LDA (VWN) run on AuVO2 (space group R-3m), no spin finished: calculated VBM–CBM gap = 0.00 eV
DFT (PBE) run on Mg2CdZnO4 (space group R3m), at 3 GPa finished: mean atomic volume = 10.5 Å3/atom